Simulation summary

compound & symmetry & method & remark & ΔE$_{mix}$ vs. P$\bar{4}$m2 Zr$_2$IrPtCu$_2$Al$_2$ and P$\bar{4}$m2 Zr$_2$CoPtCu$_2$Al$_2$ [meV per atom] \\
\hline
Zr4CoIrPt2Cu4Al4 & I-42m & HSE06 & doubtful: it includes the strain energy of another functional's geometry & -2.888 \\